Simulation summary

The (310) surface of wurtzite-derived Zn2SbN3 (Cmc21) was studied in r2SCAN+rVV10, where its surface energy equals 1.77 J/m2.
Within DFT (r2SCAN), the (041) facet of ZrPtGa2 (Cmcm, No. 63) is found to have a surface energy of 1.49 J/m2.
Within DFT (r2SCAN), the (001) facet of Ta2NbHg (P4/nmm, No. 129) is found to have a surface energy of 0.75 J/m2.
The (010) facet of KNaB2Te2O10 (Pna21, No. 33) was studied in DFT (r2SCAN), where its surface energy equals 0.95 J/m2.
The (10-1) facet of K2Pd2V2OS7 (P21, No. 4) was studied in r2SCAN+U+rVV10 (remark: perhaps lowered by a distortion), where its surface energy equals 0.84 J/m2.
The (010) facet of Pr2ScGaO6 (P21/c, No. 14) was studied in DFT (r2SCAN), where its surface energy equals 1.35 J/m2.
Within DFT (r2SCAN), the (10-17) surface of Mg2Ni3Pt (R-3m) is found to have a surface energy of 1.76 J/m2.
Within DFT (r2SCAN), the (312) surface of In4AlAs5 (I-4) is found to have a surface energy of 0.63 J/m2.